Computed values

We ran PET-OMAD-S (machine-learned potential) on Pb1 Sr1 Te2 (P4/mmm) (remark: doubtful: the cell and its end members may not have kept one structure) and found that its energy of mixing from SrTe and PbTe in the Fm-3m structure is 6.562 meV/atom.
When SrPb3Te4 (Pm-3m) is calculated with hybrid DFT (HSE06) (remark: doubtful: it includes the strain energy of another functional's geometry), the energy of mixing from SrTe and PbTe in the Fm-3m structure is 32.83 meV/atom.